With PBE+D3(BJ), we obtain for a two-dimensional crystal of ZrHfS₄ (space group C2/m) (2-layer) a calculated energy gap of 1.04 eV.
Calculations on Nb4P4Se3S (space group C2) with r²SCAN (remark: doubtful: it includes the strain energy of another functional's geometry) yield a NbPSe–NbPS mixing energy (Immm endmembers as reference) of 6.034 meV atom⁻¹.
With PET-MAD-S 1.6 (machine-learned potential), we obtain for Zr₂Hf₂C₃ (space group R3m) an incompressibility of 134 GPa.
With PBEsol, we obtain for the (11-20) surface of Cd2SSe (space group R3m) (8.4 Å film) an ionization potential of 5.85 eV.
With PBEsol+D3, we obtain for the (11-20) surface of KO3Br (space group R3m) (8.9 Å film) (remark: doubtful: it includes the strain energy of another functional's geometry) a γ_surf of 0.38 J/m^2.
Calculations on Mo substituting for Re in hcp Re (space group P63/mmc) (1 in 36) with LDA yield a near-Fermi-level density of states (DOS, window half-width ≈ 0.4 eV) of 0.853 states/eV per atom.
Calculations on neutral Mo on the W site (MoW) in a sheet of Mo₂WS₆ (supercell size: 36 atoms) with PBEsol yield an electron affinity (EA) of 4.16 eV.
With PBE+D3(BJ), we obtain for a two-dimensional crystal of MoWSe₄ (space group Pmmn) (1-layer slab) an energy of cleavage of 0.56 J/m^2.
Calculations on a substitutional Be impurity at the Al site (BeAl) in AlGaIn₂As₄ (space group I4̄) (on 1 of 4 sublattice sites) with PBEsol yield an a-axis length of 5.834 Å, a lattice constant c of 11.68 Å, an average of the 4 shortest interatomic distances from the doping site of 2.277 Å and a lattice volume change on a per-atom basis of -1.823 %.
With HSEsol, we obtain for a substitutional Al impurity at the Si site (AlSi) in HfMgSi₂O₇ (space group C2) (on 1 of 6 sublattice sites) a calculated maximum gap around the Fermi energy of 4.679 eV, a calculated energy of the lowest unoccupied state relative to the highest occupied state of 1.706 eV, a total spin magnetic moment of the cell of 1 μB and a maximum spin magnetic moment on a single atom of 0.386 μB.
With HSEsol, we obtain for wurtzite InSb (space group P63mc) a calculated energy gap of 0.00 eV. In experiments on InSb (ZnS type, F-43m), the band gap is 0.17 eV (298 K).
With PBE, we obtain for a substitutional Zr impurity at the Ba site (ZrBa) in Ba₃C (space group P6₃/mcm) (x_Zr = 16.7%) a near-Fermi-level density of states (DOS, window half-width ≈ 0.4 eV) of 1.030 states/eV per atom.
With HSE03, we obtain for Fe substituting for Co in CoNi3O4 (space group Cmmm) (1 in 4) a total spin magnetic moment of the cell of 37 μB and a maximum spin magnetic moment on a single atom of 3.462 μB.
Calculations on a two-dimensional crystal of Bi₃SbSeTe₅ (space group Cm) (1-layer slab) with r2SCAN+D3(BJ) (remark: doubtful) yield an electron affinity (EA) of 4.18 eV.
Calculations on a substitutional Au impurity at the Zn site (AuZn) in 2H-ZnS (x_Au = 25%) with PBEsol yield an a-axis length of 3.796 Å, a lattice constant c of 6.348 Å, an average of the 4 shortest interatomic distances from the doping site of 2.403 Å and a lattice volume change on a per-atom basis of 2.895 %.
With PET-MAD-S 1.6 (machine-learned potential), we obtain for BiSbTe (space group P3m1) a minimum optical phonon frequency ω_min at the Γ point (imaginary modes negative) of 19.08 cm⁻¹.
Calculations on the (010) surface of lautite (CuAsS) (space group Pnma) (5.6 Å film) with LDA yield an electron affinity (EA) of 4.20 eV.
With WC, we obtain for a (101̄0) slab of HfN (space group P6₃/mmc) (thickness t = 5.4 Å) a near-Fermi-level density of states (DOS, window half-width ≈ 0.2 eV) of 0.333 states/eV per atom.
With PBEsol, we obtain for a (112̄0) slab of Al₂PAs (space group R3m) (thickness t = 3.9 Å) a mean NN distance of 2.332 Å, a vertical distance between the film's topmost and bottommost nuclei of 2.562 Å and a shortest interatomic distance of 2.298 Å.
With rSCAN, we obtain for the (010) surface of brookite TiO2 (space group Pbca) (13.8 Å film) a calculated energy gap of 2.67 eV. As measured, bulk TiO2 (brookite, Pbca) has a band gap of 3.2 eV (direct).
With PET-OMAD-S+D3(BJ) (machine-learned potential), we obtain for SnPb₂SiCl₁₂ (space group C2) a highest zone-center phonon frequency of the computed cell of 405.6 cm⁻¹.
Calculations on Mg2HfZrTi2O10 (space group Cm) with MACE-MPA-0+D3(BJ) (machine-learned potential) yield a shear modulus (VRH average) of 63.48 GPa, a Hill-averaged Young's modulus of 166.4 GPa, a highest zone-center phonon frequency of the computed cell of 728.0 cm⁻¹, a MgZrTiO₅–MgHfTiO₅ mixing energy (Amm2 endmembers as reference) of 0.081 meV atom⁻¹, a Poisson's ratio ν_H in the Hill approximation of 0.310 and a polycrystalline P-wave velocity of 6.969 km/s.
With PBE, we obtain for a (111) slab of L12 InLa₃ (thickness t = 11.7 Å) a mean NN distance of 3.428 Å, a vertical distance between the film's topmost and bottommost nuclei of 8.757 Å and a shortest interatomic distance of 3.401 Å.
With PET-OMAD-S (machine-learned potential), we obtain for the (11-20) surface of Re3N (space group P-6m2) (4.2 Å film) a γ_surf of 3.73 J/m^2.